Task: estimate the GW (G₀W₀@r²SCAN) result for Pb2ZnSSe2 (Cmc21).
Answer: calculated band gap 1.70 eV

Task: estimate the vdW-DF2 result for Li4FeAs2 (Immm).
Answer: calculated band gap 0.00 eV

Q: What does mBEEF give for CuNbO3 (P21/c) (biaxially strained by +1.6% in the (100) plane)?
A: The calculated band gap is 0.74 eV.
In the lab, unstrained CuNbO3 (monoclinic, C2/m) shows a band gap of 2.0 eV.

Q: What does DD-RSH-CAM give for C22H12Se4 (P-1) (using the C22H12S4 cell parameters)?
A: The calculated band gap is 2.75 eV.

Q: What does MS1 give for Zr2Nb2CN (P3m1)?
A: The calculated band gap is 0.00 eV.

Q: What does PBEsol give for Zr3Ti5Si8 (Pm)?
A: The calculated band gap is 0.00 eV.

Q: What does LDA give for Ba2CaO3 (P-3m1)?
A: The calculated band gap is 2.20 eV.

Q: What does r2SCAN give for PdP2 (Pa-3)?
A: The calculated band gap is 0.19 eV.
Experiment gives PdP2 (C2/c) a band gap of 0.65 eV.

Q: What does r2SCAN give for TaF5 (P4/n)?
A: The calculated band gap is 5.92 eV.

Q: What does HSE06 give for Co2PtPd (P4/nmm)?
A: The calculated band gap is 0.00 eV.

Task: estimate the HSEsol result for InGaAsSb (Pmmn).
Answer: calculated band gap 0.00 eV

Q: What does HSE06 give for Cd2SSe (R-3m)?
A: The calculated band gap is 0.63 eV.

Q: What does SG4 give for SrPbTe2 (P4/mmm)?
A: The calculated band gap is 1.03 eV.

Q: What does TM give for CrSn (P212121)?
A: The calculated band gap is 0.00 eV.

Task: estimate the HSE06+D3 result for C16H4Cl4N4 (P-1) (under 2 GPa).
Answer: calculated band gap 2.28 eV

Task: estimate the WC result for Ru6AlSi (P4/mmm).
Answer: calculated band gap 0.00 eV